Calculated properties

| Formula | Case | Theory | Remark | Shortest bond from adsorbate H to surface Ru [Å] | Maximum change in C–H bond length upon adsorption [Å] | Maximum change in Si–N bond length upon adsorption [Å] | Maximum change in C–N bond length upon adsorption [Å] |
|---|---|---|---|---|---|---|---|
| SiH2(NEt2)2 adsorbed on bare Ru(0001) | molecular adsorbate, areal density 0.63 nm⁻² | r²SCAN+rVV10 | at best metastable, as a reacted form is lower in r2SCAN+rVV10 | 1.97 | 0.049 | 0.031 | -0.021 |